Crystal & System & Theory & Mo Bader charge (ground state) [e] & QTAIM charge of Mo in the presence of the core hole, including the hole's charge [e] & Difference between the highest and lowest initial-state Mo 3d5/2 shifts of like atoms [eV] \\
\hline
bare (110)-oriented molybdenum surface & surface Mo atom (bonded to 10 Mo, and to O of the adsorbate; level with the adsorbate-free surface's top heavy atom; one of 3 alike) beside intact adsorbed EtCOOH, at a coverage of 0.89/nm² & r2SCAN on r2SCAN+rVV10 geometries & 0.20 & -0.23 & 0.09 \\